{"formula": "CH2CHCH2-precovered (6.3 nm⁻²), Si-terminated CoSi2(111) with adsorbed SiHCl3", "case": "periodic surface cell of 1.12 square nanometres", "xc": "rev-vdW-DF2", "remark": "the surface itself rearranges; the search may have missed a lower arrangement of the layer", "longest Cl-Si bond length within the adsorbate [Å]": 2.05, "Si-H bond length within the adsorbate [Å]": 1.47}